Computed values

| Crystal | Space group | System | Method | E_CBM − E_SS (lowest unoccupied surface state) [eV] | Mean tensile surface stress (τ_11 + τ_22)/2 [N/m] |
|---|---|---|---|---|---|
| Ba3Ga2ZrO8 | P-3m1 | (10-10)-oriented surface, outermost layer BaGaO2, subsurface 2 O | DFT-r2SCAN | 0.47 | 2.2 |
| K2Mn(SO4)2·2H2O | P-1 | (100)-oriented surface, outermost layer O, subsurface O, O and H | r2SCAN+U | 0.30 | 0.3 |
| Zn2Sn2AsP3 | C2 | (20-1)-oriented surface, outermost layer half a layer of As, subsurface Sn | DFT-r2SCAN | 0.22 | 1.7 |
| Al4SnO7 | Pmn21 | (110)-oriented surface, outermost layer Al, subsurface O | DFT-r2SCAN | 0.20 | -0.3 |